Simulation summary

Formula; System; Theory; Remark; Intensity-weighted average harmonic wavenumber [cm^-1]
hydroxylated (101) face of α-cristobalite SiO2 with 4.9 OH nm⁻² present as single silanols; "band of the O-H stretch of weakly hydrogen-bonded OH bonded to Si (the lower in wavenumber of 2 such; 2 modes per cell) at the reacting site after the step O-SiMe3* + AlCl3 → O-AlCl2* + SiMe3Cl (earlier: SiMe3(NMe2) binds at O-H and loses NMe2 as HNMe2), 1.6 nm² cell"; rev-vdW-DF2; "such values missed their lab check in r2SCAN+rVV10; the product may have lower forms"; 3531